First-principles data

[PBEsol] GeBi2Te4 [I-4m2], at 2 gigapascals: lattice constant a = 6.058 Å, lattice constant c = 11.85 Å, density = 7.644 g/cm³, mean distance to the nearest neighbour = 2.957 Å, mean distance from the Bi site to its 6 nearest neighbours = 3.056 Å; vs lab value: GeBi2Te4 (hexagonal, R-3m) at ambient pressure: density = 7.54 g/cm³ (experimental density)
[PBE+U] Co2CrO5 [Cmcm]: lattice constant a = 3.722 Å, lattice constant b = 9.298 Å, lattice constant c = 9.458 Å
[PBEsol] Si5C4Sn [R3m]: lattice constant a = 3.349 Å, lattice constant c = 42.76 Å, density = 3.684 g/cm³, mean distance to the nearest neighbour = 1.911 Å, shortest distance from Sn to its first shell of neighbours = 2.128 Å, longest distance from Sn to its first shell of neighbours = 2.128 Å
[PBE+U] Rb3KMn2O6 [P63/mcm]: lattice constant a = 5.754 Å, lattice constant c = 12.70 Å
[PBE] HfTiSi4 [Amm2]: lattice constant a = 3.621 Å, lattice constant b = 3.619 Å, lattice constant c = 14.16 Å, density = 6.063 g/cm³, mean distance to the nearest neighbour = 2.542 Å, shortest distance from Hf to its first shell of neighbours = 2.686 Å
[PBEsol] SiO2 [P6222], biaxial ε∥ = +0.5%, (0001) plane: lattice constant a = 5.109 Å, lattice constant c = 5.529 Å, density = 2.395 g/cm³, mean distance to the nearest neighbour = 1.618 Å, shortest distance from Si to its first shell of neighbours = 1.618 Å, longest distance from Si to its first shell of neighbours = 1.618 Å; vs lab value: unstrained SiO2 (high-quartz, P6422): a = 5.02, c = 5.48 Å (high-temperature form); unstrained SiO2 (β-quartz, P6222): density = 2.53 g/cm³ (high-temperature form)
[PBEsol] Hf2TiC3 [P2/m], -2.4% biaxial strain in the (001) plane: lattice constant a = 5.395 Å, lattice constant b = 3.119 Å, lattice constant c = 7.925 Å, density = 10.98 g/cm³, mean distance to the nearest neighbour = 2.212 Å, shortest distance from C to its first shell of neighbours = 2.193 Å
[PBE] delta′-NbN [P63/mmc], -2% biaxial strain in the (11-20) plane: lattice constant a = 2.948 Å, lattice constant c = 5.453 Å, density = 8.512 g/cm³, mean distance to the nearest neighbour = 2.177 Å, shortest distance from Nb to its first shell of neighbours = 2.177 Å, longest distance from Nb to its first shell of neighbours = 2.199 Å; vs lab value: unstrained NbN (hexagonal, P63/mmc): a = 2.968, c = 5.548 Å; unstrained NbN (phase not stated): density = 8.4 g/cm³ (298 K)
[rev-vdW-DF2] WMo3Te8 [P-6m2]: lattice constant a = 3.535 Å, lattice constant c = 28.15 Å, density = 8.137 g/cm³, mean distance to the nearest neighbour = 2.733 Å
[PBEsol] InAlN2 [R3m], at 3 gigapascals: lattice constant a = 3.280 Å, lattice constant c = 16.31 Å, density = 5.567 g/cm³, mean distance to the nearest neighbour = 1.940 Å, shortest distance from N to its first shell of neighbours = 1.851 Å, longest distance from N to its first shell of neighbours = 2.160 Å
[LDA] TiNbVN3 [Imm2]: lattice constant a = 2.954 Å, lattice constant b = 4.212 Å, lattice constant c = 8.956 Å, density = 6.965 g/cm³, mean distance to the nearest neighbour = 2.064 Å, shortest distance from Ti to its first shell of neighbours = 2.030 Å
[PBEsol] Ba3SrSi8 [Cmmm]: lattice constant a = 8.321 Å, lattice constant b = 9.830 Å, lattice constant c = 7.018 Å, density = 4.190 g/cm³, mean distance to the nearest neighbour = 2.702 Å
[PBEsol] Ga3AlO6 [Cm], biaxial ε∥ = -1%, (010) plane: lattice constant a = 12.03 Å, lattice constant b = 3.024 Å, lattice constant c = 5.717 Å, density = 5.468 g/cm³, mean distance to the nearest neighbour = 1.847 Å, shortest distance from O to its first shell of neighbours = 1.823 Å
[PBE+U] AgMnCrF6 [P321]: lattice constant a = 9.469 Å, lattice constant c = 4.761 Å
[PBEsol] BiSb3Se2Te4 [Cm], biaxial ε∥ = +0.8%, (001) plane: lattice constant a = 20.24 Å, lattice constant b = 4.240 Å, lattice constant c = 7.234 Å, density = 6.692 g/cm³, mean distance to the nearest neighbour = 2.953 Å, shortest distance from Se to its first shell of neighbours = 2.821 Å
[r2SCAN] In2AlAs2Sb [Imm2], -1.2% strain applied along the [001] axis: lattice constant a = 4.330 Å, lattice constant b = 4.362 Å, lattice constant c = 18.15 Å, density = 5.119 g/cm³, mean distance to the nearest neighbour = 2.603 Å, shortest distance from Al to its first shell of neighbours = 2.519 Å